DFT results

| formula | space group | case | functional | remark | result |
|---|---|---|---|---|---|
| vapor-phase elimination of atomic Cl from AsCl3 to give AsCl2 | - | - | B2GP-PLYP-D3(BJ)//ωB97X-D3(BJ) | not checked against measurements | BDE(0 K) 3.10 eV |
| clean Cu(111) | - | reaction [C6H6N]* + Hf(OiPr)4 → OiPr* + [C6H6N]Hf(OiPr)3 (Hf(OiPr)4 = tetraisopropoxohafnium) at a full inhibitor layer of aniline (bound by aniline → C6H6N* + ½ H2; 5.4 per nm²), 1.48 nm² cell | optB88-vdW//r²SCAN+rVV10 | not checked against measurements; a surface atom is drawn up, over an unknown barrier | ΔE, separated reactants → adsorbed products 0.11 eV; overall energy change of reaction from isolated reactants to isolated products 2.13 eV |
| zinc-blende gallium monoarsenide | - | arsenic–gallium divacancy (V_As–V_Ga), charge -2, atom: Ga with 3 As at 2.51 to 2.63 Å and 1 Ga at 2.92 Å, 2.0 Å from the defect | r²SCAN ΔSCF | such values missed their lab check, which had only other elements; one k-point can split like atoms by about 0.3 eV | ΔBE(Ga 2p) vs. defect-free bulk -0.56 eV; Ga 2p BE shift due to initial-state effects, relative to the perfect lattice -0.45 eV; final-state contribution to the Ga 2p core-level shift relative to the perfect crystal -0.11 eV |
| ceric oxide | No. 225 | fluorite-type structure, in tension along [110], other stresses relaxed | GGA-PBEsol | past the first instability in r2SCAN | true tensile stress at 30% strain 19.3 GPa; true tensile stress at 32.5% strain 19.0 GPa |